LDA on r2SCAN+rVV10 geometries run on freestanding Hf0.5Zr0.5O2 membrane with (111) faces and 6 cation layers, derived from the polar oIII polymorph (Pca2_1), polar axis c, Hf and Zr in alternate planes, with 1 × (OH⁻ added on the positive face and H⁺ added on the negative face), doped with 2 Y for Hf and 1 O vacancy per 45 Å² cell, dopants in the outermost cation layer at the polarization's negative face (remark: not checked against measurements; includes a lasting rearrangement of the host; sensitive to the arrangement of H) finished: dopant-induced shift in the vacuum-level step ΔE_vac (P+ surface minus P− surface) = 0.87 eV
PBEsol on r2SCAN+rVV10 geometries run on substrate-free Hf0.5Zr0.5O2 film 6 cation layers thick, cut parallel to the (101) plane of the tetragonal P42/nmc crystal, indexed on a 3.6 × 3.6 × 5.2 Å cell, Hf and Zr in alternate planes, with 2 H2O taken up on each face, doped with 1 Si for Hf per 45 Å² cell, dopants in the second cation layer at the face with the higher vacuum level before doping (remark: not checked against measurements; sensitive to the arrangement of H) finished: vacuum-level offset relative to its undoped value (high-E_vac face minus low-E_vac face, labelled prior to doping) = 0.00 eV